Simulation summary

When VHf₂NbC₄ (Pmmm) is calculated with mBEEF (remark: doubtful: it includes the strain energy of another functional's geometry), the formation energy is -0.71 eV per atom.

We ran DFT-PBEsol on SrLaPt₂As₂ (P3̄m1) and found that its formation energy is -1.17 eV per atom.

When MgAuAl4 (C2/m) is calculated with MACE-MPA-0 (machine-learned potential), the formation energy is -0.09 eV per atom.

When AgInS2 (P-4m2) is calculated with DFT-r2SCAN, the formation energy is -0.57 eV per atom.

We ran r2SCAN+rVV10 on NaFePb2O6 (R3) and found that its formation energy is -1.31 eV per atom.

We ran DFT-r2SCAN on B₃Al₂P₂Sb₃ (R3m) and found that its formation energy is -0.09 eV per atom.

We ran SCAN on InSbGeTe₄ (R3m) (remark: doubtful: it includes the strain energy of another functional's geometry) and found that its formation energy is -0.15 eV per atom.

When ZrV₃Ru₄ (Im3̄m) is calculated with AM05 (remark: doubtful: it includes the strain energy of another functional's geometry), the formation energy is -0.22 eV per atom.

We ran DFT-r2SCAN on Ca₂AlN₄ (I4/mmm) (remark: doubtful) and found that its formation energy is -0.09 eV per atom.

We ran DFT-HSE06 on CsZnTlCl₄ (I4mm) and found that its formation energy is -1.46 eV per atom.

When Sn₂SiGe (Imm2) is calculated with DFT (LDA), the formation energy is 0.09 eV per atom.

When Ag₂TlPO₄ (I4̄2m) is calculated with DFT-PBEsol, the formation energy is -1.23 eV per atom.